compound & symmetry & theory & calculated bandgap energy [eV] & measured \\
\hline
LiCdInS$_2$ & P3m1, trigonal & HSE & 1.67 & - \\
KNa$_4$Cl$_5$ & R$\bar{3}$m, rhombohedral & r2SCAN+rVV10 & 5.77 & - \\
Ag$_4$CuI$_4$Br & I$\bar{4}$, tetragonal & DD-r2SCANH with spin-orbit coupling & 2.78 & - \\
LaGaGeI & R-3m & HSE & 0.95 & - \\
CaNbO$_2$N & Cc, monoclinic & HSE & 2.88 & CaNbO2N (perovskite, Pnma): band gap = 2.0 eV \\
Y$_2$Si$_2$O(P$_2$O$_7$)$_3$ & R$\bar{3}$c, rhombohedral & r²SCAN & 6.55 & - \\
Mg$_2$RuH$_6$ & R$\bar{3}$, rhombohedral & r²SCAN & 3.55 & - \\
K$_3$TlCl$_4$ & Pm$\bar{3}$m, cubic & HSE & 4.03 & - \\